Calculated properties

Crystal	Symmetry	System	Theory	Result
Se₄SnZr	P3̄m1, no. 164	temperature: 600, bands: hse06, carriers: electrons, doping: 19	phonons at Γ and the response to a field (r2SCAN+rVV10)	low-frequency dielectric constant used as input to AMSET 27.5; effective PO phonon energy ħω_PO 27 meV
La4As2Br3	P-3m1	-	vdW-DF-cx	net spin moment 0.00 μB/atom